Task: estimate the DFT (r2SCAN) result for Cd4As7P in P1 (remark: doubtful).
Answer: hole mass (harmonic mean over directions) 0.613 m_e

Task: estimate the mBEEF result for Ca₂AgGa₃Ge₄ in P-4m2.
Answer: density of states within about 0.4 eV of the Fermi level 0.320 states/eV per atom

Q: What does rVV10 give for an atomically thin sheet of HfSSe in Cm (1 monolayer)?
A: The ionization energy is 5.9 eV.

Q: What does DFT (r2SCAN) give for neutral interstitial hydrogen in TaWMo₂N₄ in P-3m1 (32-site supercell)?
A: The largest shift of a host atom is 0.080 Å.

Task: estimate the GAM result for a neutral arsenic-on-phosphorus antisite defect (site 1 of 2) in Al₃BP₂As₂ in R3m (32-site supercell, all Δμ = 0 relative to the elemental phases) (remark: doubtful: it includes the strain energy of another functional's geometry).
Answer: formation energy 0.6 eV

Q: What does DFT (r2SCAN) give for NaSr₂Ta₃O₉ in P-3m1?
A: The lattice constant a is 5.663 Å and the lattice constant c is 6.933 Å.

Q: What does DFT (PBEsol) give for the (10-10) surface of Y6GaAs2 in P-62m (6.8 Å film)?
A: The calculated band gap is 0.0 eV.

Task: estimate the DFT-LDA result for a neutral tungsten monovacancy (next to 3 S and 3 Se) in a sheet of W₂SnS₄Se₂ (27-site supercell) (remark: doubtful).
Answer: electron affinity 5.3 eV